Computed values

PBE run on Cr₃GeC (Cmcm) finished: net moment = 0.0 μB per atom
r2SCAN+rVV10 run on K₄W₂O₆S₂·3H₂O (C2/c) finished: net moment = 0.0 μB per atom
r2SCAN run on Ra₂GaSbO₆ (Fm3̄m) finished: net moment = 0.0 μB per atom
r2SCAN run on TmAg4Al (R3m) (remark: 4f moments left out) finished: net moment = 0.0 μB per atom
r2SCAN run on LiYS₂ (Pnma) finished: net moment = 0.0 μB per atom
r2SCAN+U+rVV10 run on RbBaMoSCl₄ (C2/m) finished: net moment = 0.0 μB per atom
r2SCAN+rVV10 run on AgVO₃ (I4₁md) finished: net moment = 0.0 μB per atom
r2SCAN run on Mg₅Ni₃Zn₂ (Cmcm) finished: net moment = 0.0 μB per atom
PBE run on ZnCoMn₂F₈ (Immm) finished: net moment = 0.0 μB per atom
r2SCAN run on Ba₂FeTiO₆ (I4/mmm) finished: net moment = 0.0 μB per atom
r2SCAN run on Ba₂SiO₄ (Cmcm) finished: net moment = 0.0 μB per atom
r2SCAN run on PbGeS₃ (P2₁/c) finished: net moment = 0.0 μB per atom